Compound & Case & Method & Remark & Result \\
\hline
the aqueous cleavage of the Ge-O bond of Ge(OH)3-OH by H2O2 (keeping its O-O bond) & 3 further explicit waters, etchant at 1 mol/L, associative path & ωB97M-V/SMD//B3LYP-D4 & this method missed its lab check & electronic energy of the first transition structure (Ge–O formation accompanied by H transfer) measured from the reactants at infinite separation -10.7 kJ/mol; electronic energy of INT3 (adduct) relative to the separated reactants -27.0 kJ/mol \\
breaking by HF$_{2}$⁻, in water, of the Ge-Ge bond of a corner GeH-Ge on a ten-atom germanium cage capped with H (a (111)-face cluster model of germanium) & explicit solvation by 3 extra waters, 1 molar etchant, direct channel, not via an adduct & ωB97M-V/SMD//B3LYP-D4 & this method missed its lab check; no saddle was found, so a constrained structure stands in for it & electronic energy of the first transition state relative to the separated reactants (Ge-F forms, Ge-Ge breaks and 2 H transfers) 96.6 kJ/mol \\
the aqueous cleavage of the Si-Si bond of SiF3-SiH3 (a cluster model of silicon) by NH2O⁻ & 3 further explicit waters, etchant at 1 mol/L, associative path & ωB97M-V/SMD//B3LYP-D4 & this method missed its lab check; no saddle was found, so a constrained structure stands in for it & electronic energy of the first transition state (Si-N bond formation) relative to the separated reactants -9.8 kJ/mol \\
In–P bond-breaking step in the wet etching of InP (modeled by the In(OH)$_{2}$(H$_{2}$O)-PH$_{2}$ cluster) by CH3COOH(aq) & 3 additional explicit H₂O, etchant at 1 mol L⁻¹, path starting with binding of the new group at the metal center & ωB97M-V/SMD//B3LYP-D4 & this method missed its lab check; includes the metal's uptake of water; the metal may hold too few waters & electronic energy of the first transition state (In-O bond formation) relative to the separated reactants -76.2 kJ/mol; E$_{elec}$ of the In–O bond-forming transition state TS2 relative to the sum of the isolated reactant energies -101.1 kJ/mol; electronic energy of the second intermediate (bond intact, new non-water ligand on the metal) relative to separated reactants -108.2 kJ/mol; relative electronic energy of TS3 (H transfer, separated reactants set to zero) 2.8 kJ/mol \\